r2SCAN on HSE06 geometries gives Ag at the Ga position in indium gallium zinc oxide InGaZnO4 in P2/m (Ga and Zn ordered in rows, charge -1, spin 1/2, about Cs symmetry, nucleus: Ag with 5 O at 2.09 to 2.23 Å, part of the defect and with the most spin) (remark: transition-metal guests' couplings missed their lab check; the orbital term is left out, and may be large) an a_iso(¹⁰⁷Ag) of 74.6 MHz and a silver-107 anisotropic hyperfine interaction parameter b (with A∥ = a + 2b) of -31.9 MHz.